DFT results

1. amorphous SiO2 with a surface OH density of 4.1 nm⁻², reaction O-H* + Si2H6 → O-SiH2(SiH3)* + H2 (first ligand exchange), 1.45 nm² cell: transition-state theory on rev-vdW-DF2//r2SCAN+rVV10 (remark: r2SCAN+rVV10 missed its lab check on barriers; one patch of a glass that a learned potential made) log10 of the reaction rate per free site (s⁻¹) from the gas phase at 1 Torr and 100 °C -11.6, log10 of the reaction rate per free site (s⁻¹) from the gas phase at 1 Torr and 200 °C -9.0, log10 of the reaction rate per free site (s⁻¹) from the gas phase at 1 Torr and 300 °C -7.3, log10 of the reaction rate per free site (s⁻¹) from the gas phase at 1 Torr and 400 °C -6.1, log10 surface reaction rate constant (s⁻¹, from the adsorbed state, 100 °C) -8.0, log10 surface reaction rate constant (s⁻¹, from the adsorbed state, 200 °C) -4.1
2. otherwise Cl-terminated Si(001)-(2×1), reaction SiH2Cl2(g) → SiH2Cl* + Cl* (dissociative adsorption) at the two atoms of one dimer (bare Si and bare Si), 2.36 nm² cell: transition-state theory on RPBE//r2SCAN+rVV10 (remark: r2SCAN+rVV10 missed its lab check on barriers) log10 of the reaction rate per free site in s⁻¹ from the gas at 1 Torr and 400 °C -1.2, log10 of the reaction rate per free site in s⁻¹ from the gas at 1 Torr and 600 °C -0.6, log10 of the reaction rate per free site in s⁻¹ from the gas at 1 Torr and 800 °C -0.2, log10 of the reaction rate per free site in s⁻¹ from the gas at 1 Torr and 1000 °C 0.1
3. clean Si0.5Ge0.5(001)-2×1, reaction SiH2Cl2(g) → SiHCl2* + H* (dissociative adsorption) at the two atoms of one dimer (bare Si and bare Si), 2.46 nm² cell: transition-state theory on RPBE//r2SCAN+rVV10 (remark: r2SCAN+rVV10 missed its lab check on barriers; one random arrangement of the alloy) log10 of the reaction rate per free site in s⁻¹ from the gas at 1 Torr and 400 °C -2.3, log10 of the reaction rate per free site in s⁻¹ from the gas at 1 Torr and 600 °C -1.4, log10 of the reaction rate per free site in s⁻¹ from the gas at 1 Torr and 800 °C -0.8, log10 of the reaction rate per free site in s⁻¹ from the gas at 1 Torr and 1000 °C -0.4